Simulation summary

monoclinic Pt₃SnSeS₇ [Cm], Au dopant on a Pt site (AuPt) (site 3 of 3), with 16.7% gold; r2SCAN+D3(BJ) (remark: doubtful); net spin moment of the cell 0.500 μB; largest spin moment on one atom 0.122 μB